Simulation summary

Q: What does BEEF-vdW give for K2LiScI3Br3 in Cm?
A: The energy of mixing from K2LiScBr6 and K2LiScI6 in the I4/m structure is 0.234 meV/atom.

Q: What does DFT-LDA give for ScLiK2I5Br in Cm (remark: doubtful: it includes the strain energy of another functional's geometry)?
A: The energy of mixing from K2LiScBr6 and K2LiScI6 in the I4/m structure is 1.863 meV/atom.